Computed values

According to DFT-r2SCAN, Sr$_2$Pd$_3$AgGa$_4$ in P$\bar{4}$m2 has a strontium 4d density of states at the Fermi energy per eV per strontium atom of 0.50, a palladium 4d density of states at the Fermi energy per eV per palladium atom of 0.23, a silver 4d density of states at the Fermi energy per eV per silver atom of 0.074, a gallium 4s density of states at the Fermi energy per eV per gallium atom of 0.066 and a gallium 4p density of states at the Fermi energy per eV per gallium atom of 0.62.
According to r²SCAN+rVV10, Ba3Bi2F in Cmcm has a barium 5d density of states at the Fermi energy per eV per barium atom of 0.11, a bismuth 6s density of states at the Fermi energy per eV per bismuth atom of 0.007, a bismuth 6p density of states at the Fermi energy per eV per bismuth atom of 0.53 and a fluorine 2p density of states at the Fermi energy per eV per fluorine atom of 0.005.
At the DFT-r2SCAN level, CsHg$_2$F$_8$ in Immm shows a mercury 5d density of states at the Fermi energy per eV per mercury atom of 0.36 and a fluorine 2p density of states at the Fermi energy per eV per fluorine atom of 0.19.
According to DFT-r2SCAN, GdAsS in Pnma has a gadolinium 5d density of states at the Fermi energy per eV per gadolinium atom of 0.002, a gadolinium 4f density of states at the Fermi energy per eV per gadolinium atom of 0.00, an arsenic 4s density of states at the Fermi energy per eV per arsenic atom of 0.001, an arsenic 4p density of states at the Fermi energy per eV per arsenic atom of 0.003 and a sulfur 3p density of states at the Fermi energy per eV per sulfur atom of 0.00.
At the r²SCAN+U level, MnRhO$_4$ in P2$_1$/c shows a manganese 3d density of states at the Fermi energy per eV per manganese atom of 0.039, a rhodium 4d density of states at the Fermi energy per eV per rhodium atom of 0.31 and an oxygen 2p density of states at the Fermi energy per eV per oxygen atom of 0.079.
At the DFT-r2SCAN level, HoMn$_2$Si$_2$ in I4/mmm shows a holmium 5d density of states at the Fermi energy per eV per holmium atom of 0.30, a manganese 3d density of states at the Fermi energy per eV per manganese atom of 0.59 and a silicon 3p density of states at the Fermi energy per eV per silicon atom of 0.10.
At the r²SCAN+rVV10 level, La$_6$RuSe$_5$ in C2/m shows a lanthanum 5d density of states at the Fermi energy per eV per lanthanum atom of 1.11, a lanthanum 4f density of states at the Fermi energy per eV per lanthanum atom of 0.13, a ruthenium 4d density of states at the Fermi energy per eV per ruthenium atom of 0.47 and a selenium 4p density of states at the Fermi energy per eV per selenium atom of 0.073.
At the DFT-r2SCAN level, ZrIrPdGa in F$\bar{4}$3m shows a zirconium 4d density of states at the Fermi energy per eV per zirconium atom of 0.54, an iridium 5d density of states at the Fermi energy per eV per iridium atom of 0.48, a palladium 4d density of states at the Fermi energy per eV per palladium atom of 0.35, a gallium 4s density of states at the Fermi energy per eV per gallium atom of 0.049 and a gallium 4p density of states at the Fermi energy per eV per gallium atom of 0.39.
According to DFT-r2SCAN, V$_6$MnRu in Amm2 has a vanadium 3d density of states at the Fermi energy per eV per vanadium atom of 0.75, a manganese 3d density of states at the Fermi energy per eV per manganese atom of 0.54 and a ruthenium 4d density of states at the Fermi energy per eV per ruthenium atom of 0.24.
According to DFT-r2SCAN, Cu3GeSe3S in Cm has a copper 3d density of states at the Fermi energy per eV per copper atom of 0.60, a germanium 4s density of states at the Fermi energy per eV per germanium atom of 0.011, a germanium 4p density of states at the Fermi energy per eV per germanium atom of 0.045, a selenium 4p density of states at the Fermi energy per eV per selenium atom of 0.65 and a sulfur 3p density of states at the Fermi energy per eV per sulfur atom of 0.43.
According to r²SCAN+rVV10, In$_3$SbSe$_2$ in I4/mmm has an indium 5s density of states at the Fermi energy per eV per indium atom of 0.22, an indium 5p density of states at the Fermi energy per eV per indium atom of 0.13, an antimony 5s density of states at the Fermi energy per eV per antimony atom of 0.028, an antimony 5p density of states at the Fermi energy per eV per antimony atom of 0.24 and a selenium 4p density of states at the Fermi energy per eV per selenium atom of 0.21.
At the DFT-r2SCAN level, TiTaAu in P4/nmm shows a titanium 3d density of states at the Fermi energy per eV per titanium atom of 1.07, a tantalum 5d density of states at the Fermi energy per eV per tantalum atom of 0.87 and a gold 5d density of states at the Fermi energy per eV per gold atom of 0.084.
At the DFT-r2SCAN level, Cu$_6$ZnGe in P$\bar{6}$m2 shows a copper 3d density of states at the Fermi energy per eV per copper atom of 0.098, a zinc 3d density of states at the Fermi energy per eV per zinc atom of 0.006, a germanium 4s density of states at the Fermi energy per eV per germanium atom of 0.087 and a germanium 4p density of states at the Fermi energy per eV per germanium atom of 0.37.
At the DFT-r2SCAN level, ScTi$_2$Pt$_9$ in P4/mmm shows a scandium 3d density of states at the Fermi energy per eV per scandium atom of 0.042, a titanium 3d density of states at the Fermi energy per eV per titanium atom of 0.13 and a platinum 5d density of states at the Fermi energy per eV per platinum atom of 0.36.
At the DFT-r2SCAN level, LiBaCu$_2$P$_2$ in P$\bar{3}$m1 shows a barium 5d density of states at the Fermi energy per eV per barium atom of 0.30, a copper 3d density of states at the Fermi energy per eV per copper atom of 0.28 and a phosphorus 3p density of states at the Fermi energy per eV per phosphorus atom of 0.69.
At the DFT-r2SCAN level, Co$_3$Ni$_3$Ir in P6$_3$/m shows a cobalt 3d density of states at the Fermi energy per eV per cobalt atom of 0.79, a nickel 3d density of states at the Fermi energy per eV per nickel atom of 0.95 and an iridium 5d density of states at the Fermi energy per eV per iridium atom of 0.37.